Task: estimate the HSE06 ΔSCF on r²SCAN+rVV10 geometries result for an I atom (bonded to Si) of intact adsorbed SiH2I2 on hydroxylated wurtzite ZnO(0001), with 5.6 bridging OH per nm² (coverage 0.92 per nm²) (remark: its lab check passed, but had no case like this; the slab has an unscreened polarization field; the slab's own field lowers the top's lines by roughly 0.2 eV against the substrate's; at best metastable, as a reacted form is lower; a bond of the surface opens).
Answer: EB(I 3d5/2) (adsorbate-free surface E_vac = 0, calibrated to one experimental line) 623.30 eV